First-principles data

Hf5Ir3 (P63/mcm), Au substituting for Ir, 16.7% Au; GGA-PBEsol; average DOS within approximately ±0.4 eV of the Fermi level 0.858 states/eV per atom
MnCo2Ge (Fm-3m), Ir substituting for Mn, 25% Ir; HSE; average DOS within approximately ±0.4 eV of the Fermi level 0.269 states/eV per atom; spin polarization ratio near the Fermi energy -3.71 %; total magnetic moment per cell 22 Bohr magnetons; largest on-site spin moment 3.772 Bohr magnetons
CaH4O2Br2 (C2/m); r2SCAN0; absorption edge at α = 10 μm⁻¹ 7.664 eV; reflectance at 589 nm 4.920 %; 589 nm refractive index 1.570; k (589 nm) 0.000; 193 nm refractive index 1.798; k (193 nm) 0.000
ε-indium(III) sulfide; HSE; calculated widest gap in the density of states around E_F 1.431 eV; calculated energy gap between occupied and unoccupied states 1.431 eV [lab value: In2S3 (β, I41/amd): band gap 2.0 eV]